DFT results

Ba1 Pb1 Te2 (R-3m, #166) | PET-OMat-S (machine-learned potential) | bulk elastic modulus: 32 GPa
Ba1 Ga4 Zn3 (P4/mmm, #123) | SG4 | mean atomic volume: 20 Å³/atom